Computed values

crystal  system  functional  remark  estimated asymptotic outward kinetic energy of H for an initial recoil energy of 4.338 eV [eV]  estimated asymptotic outward kinetic energy of H for an initial recoil energy of 5.649 eV [eV]
H-passivated Si(110) (initially one H per top-layer Si) with HF added at a coverage of 4.8 nm⁻²  recoil ejection of H from the surface, 1.25 nm² slab at 0 K, H launched along the outward normal from 0.05 Å below the top atom, 1 bond to substrate Si  r²SCAN molecular dynamics  not checked against measurements  0.15  1.58